methylated amorphous SiO2 with 2.8 Si-CH3/nm² and 1.4 OH/nm² (model of SiOCH), pentakis(dimethylamido)tantalum adsorbed, simulation cell cross-section 1.45 nm² | r2SCAN+rVV10 (remark: one patch of a glass that a learned potential made; the slab may have a lower form) | shortest distance from the molecule's N to the surface's H 1.73 Å | net Bader charge of the adsorbed molecule 0.07 e